Task: estimate the DD-RSH-CAM result for a substitutional arsenic impurity at the indium site (As_In) in w-indium mononitride.
Answer: distance between As and its nearest neighbor N in the +2 charge state 1.85 Å and magnitude of the As displacement from its lattice site for defect charge +2 0.01 Å

Task: estimate the DD-RSH-CAM result for an arsenic interstitial defect (Asᵢ) in hexagonal boron nitride.
Answer: distance between As and its nearest neighbor N in the +3 charge state 1.95 Å, distance between As and its nearest neighbor N in the +2 charge state 2.01 Å, distance between As and its nearest neighbor N in the +1 charge state 2.23 Å, distance between As and its nearest neighbor N in the 0 charge state 2.02 Å, distance between As and its nearest neighbor N in the -1 charge state 2.00 Å and distance between As and its nearest neighbor B in the -2 charge state 2.06 Å

Q: What does HSE06 hybrid DFT give for a substitutional arsenic impurity at the boron site (As_B) in Al₇BN₈ in Cm, #8 (chemically ordered alloy) (remark: this charge state isn't settled)?
A: The distance between As and its nearest neighbor N in the -4 charge state is 1.97 Å and the magnitude of the As displacement from its lattice site for defect charge -4 is 0.21 Å.

Q: What does HSE06 hybrid DFT give for a substitutional arsenic impurity at the gallium site (As_Ga) in wurtzite gallium mononitride (remark: this charge state isn't settled)?
A: The distance between As and its nearest neighbor N in the +2 charge state is 1.83 Å, the magnitude of the As displacement from its lattice site for defect charge +2 is 0.01 Å, the distance between As and its nearest neighbor N in the 0 charge state is 1.92 Å and the magnitude of the As displacement from its lattice site for defect charge 0 is 0.00 Å.